intermetallic Y₂AlCo₃ in R3̄m / LDA / E_f: -0.37 eV/atom